| Crystal | System | Method | Remark | Result |
|---|---|---|---|---|
| h-BN | N-on-B antisite paired with H at an interstitial site (N_B–Hᵢ), at the measured lattice, charge 0, spin 1/2, about Cs symmetry, nucleus: H with 1 N at 1.00 Å, part of the defect, 1.99 Å from the atom with the most spin | hybrid DFT (HSE06) | - | principal ¹H hyperfine value (smallest in size) 1.09 MHz; principal ¹H hyperfine value (middle in size) -2.59 MHz; principal ¹H hyperfine value (largest in size) 19.3 MHz |
| Sc-substituted polar orthorhombic ZrO₂ with Sc on 12.5% of cation sites and 3.12% of the O sites vacant to compensate it | (001) film, +2% epitaxial strain, one Zr₂₈Sc₄O₆₂ SQS supercell | r2SCAN+rVV10 | the polar phase is strongly distorted | volume per cation site 34.77 Å³; mean polar displacement of the anions from their fluorite sites 0.206 Å; mean in-plane stress (positive if tensile) 7.4 GPa |